Simulation summary

PBEsol on r2SCAN geometries gives solute Ir atoms in dinickel silicide (space group Pnma, No. 62) (rich limits set by the pure elements or spontaneous vacancies, ignoring other compounds) (remark: the same calculation in r2SCAN missed its lab check) an equilibrium activation energy of diffusion by Ni vacancies, from its most stable site (Ni-rich) of 2.57 eV and an equilibrium activation energy of diffusion by Ni vacancies, from its most stable site (Si-rich) of 1.63 eV.

RPBE on r2SCAN geometries gives dissolved In in Ni3Si (space group Pm-3m) (rich limits set by the pure elements or spontaneous vacancies, ignoring other compounds) (remark: the same calculation in r2SCAN missed its lab check; this route is in doubt) an equilibrium activation energy of diffusion by Ni vacancies, from its most stable site (Ni-rich) of 3.69 eV and an equilibrium activation energy of diffusion by Ni vacancies, from its most stable site (Si-rich) of 1.46 eV.